spinel CdRh₂O₄ was studied in PBEsol, with the gap widened to HSE06's, where its ε∞ (scissor-corrected to the HSE06 gap) equals 6.5 and its static relative permittivity εr with the bandgap opened to match HSE06 equals 10.0.
Tb₂H₄Se (#166) was studied in PBEsol, with the gap widened to HSE06's (remark: 4f levels left out), where its ε∞ (scissor-corrected to the HSE06 gap) equals 7.5 and its static relative permittivity εr with the bandgap opened to match HSE06 equals 16.7.